Task: estimate the PBEsol result for SrCdAsBr (Pmm2).
Answer: lowest zone-centre optic mode frequency (negative when imaginary) 38.30 cm^-1

Task: estimate the PET-MAD-S 1.6 (machine-learned potential) result for C2 N4 Ti3 Zr3 (Cm, #8).
Answer: lowest zone-centre optic mode frequency (negative when imaginary) 154.7 cm^-1

Task: estimate the Tersoff (force field) result for O2 Si1 (P6322, #182).
Answer: lowest zone-centre optic mode frequency (negative when imaginary) -186.5 cm^-1

Task: estimate the PET-MAD-S 1.6 (machine-learned potential) result for intermetallic Ti3Nb2Al3 (P63/mcm, #193).
Answer: lowest zone-centre optic mode frequency (negative when imaginary) 52.92 cm^-1

Q: What does MACE-MPA-0 (machine-learned potential) give for vanadium niobium nitride (VNbN) (P3m1, #156)?
A: The lowest zone-centre optic mode frequency (negative when imaginary) is 132.1 cm^-1.

Q: What does MACE-MPA-0 (machine-learned potential) give for Cl6 Cs1 Ge2 K1 (P4/mmm, #123)?
A: The lowest zone-centre optic mode frequency (negative when imaginary) is -132.1 cm^-1.

Task: estimate the PET-OMAD-S (machine-learned potential) result for wurtzite InSb.
Answer: lowest zone-centre optic mode frequency (negative when imaginary) 33.07 cm^-1

Task: estimate the PBE+D3(BJ) result for P (Cmce, #64) (+0.5% (010) biaxial strain).
Answer: lowest zone-centre optic mode frequency (negative when imaginary) 89.74 cm^-1

Q: What does r2SCAN give for barium sulfide (BaS) (P63/mmc, #194) (under uniaxial strain of +2.4% in the [1-100] direction)?
A: The lowest zone-centre optic mode frequency (negative when imaginary) is 46.90 cm^-1.

Task: estimate the PBE result for ordered Ta0.5Nb0.5Te4 (P422, #89).
Answer: lowest zone-centre optic mode frequency (negative when imaginary) 52.64 cm^-1

Q: What does GFN1-xTB (tight binding) give for tin lead selenide (SnPb3Se4) (Pm-3m, #221)?
A: The lowest zone-centre optic mode frequency (negative when imaginary) is 36.65 cm^-1.

Q: What does PET-MAD-S 1.6 (machine-learned potential) give for WSi3C4 (P3m1)?
A: The lowest zone-centre optic mode frequency (negative when imaginary) is 112.3 cm^-1.

Task: estimate the PET-MAD-S 1.6 (machine-learned potential) result for Al1 In3 P2 Sb2 (Amm2, #38).
Answer: lowest zone-centre optic mode frequency (negative when imaginary) 40.52 cm^-1

Task: estimate the GFN1-xTB (tight binding) result for 2H-WSe2 (P63/mmc).
Answer: lowest zone-centre optic mode frequency (negative when imaginary) 23.74 cm^-1

Task: estimate the PET-OMat-S (machine-learned potential) result for hafnium tungsten oxide (HfWO5) (I4mm, #107).
Answer: lowest zone-centre optic mode frequency (negative when imaginary) -168.4 cm^-1

Q: What does rVV10 give for Ge2 Sb1 Sc1 Te5 (P3m1, #156)?
A: The lowest zone-centre optic mode frequency (negative when imaginary) is 11.24 cm^-1.

Task: estimate the PET-OMat-S (machine-learned potential) result for rubidium silver chloride (RbAgCl2) (P4/mmm, #123).
Answer: lowest zone-centre optic mode frequency (negative when imaginary) -97.23 cm^-1

Q: What does PET-MAD-S 1.6 (machine-learned potential) give for ordered Ga0.5Al0.5N (P3m1, #156) (+3% (0001) biaxial strain)?
A: The lowest zone-centre optic mode frequency (negative when imaginary) is 196.9 cm^-1.

Q: What does GFN1-xTB (tight binding) give for B2 Ga5 N7 (R3m, #160)?
A: The lowest zone-centre optic mode frequency (negative when imaginary) is 58.55 cm^-1.

Task: estimate the revPBE result for β-CuCl.
Answer: lowest zone-centre optic mode frequency (negative when imaginary) 29.82 cm^-1

Q: What does PBE give for an ultrathin sheet of tin sulfide (SnS2) (ε = +4% along the shortest lattice translation, zero transverse strain)?
A: The lowest zone-centre optic mode frequency (negative when imaginary) is 169.7 cm^-1.

Q: What does PET-OMat-S (machine-learned potential) give for cobalt zinc oxide (CoZnO2) (P3m1, #156) (remark: not the ground state)?
A: The lowest zone-centre optic mode frequency (negative when imaginary) is 89.03 cm^-1.

Q: What does PBEsol give for cesium sodium lanthanum chloride (Cs2NaLaCl6) (P4/mmm, #123)?
A: The lowest zone-centre optic mode frequency (negative when imaginary) is -41.60 cm^-1.

Task: estimate the MACE-MPA-0 (machine-learned potential) result for sodium silver oxide (Na3AgO) (Pm-3m, #221) (-2.4% biaxial strain in (001), no Poisson relaxation).
Answer: lowest zone-centre optic mode frequency (negative when imaginary) 79.63 cm^-1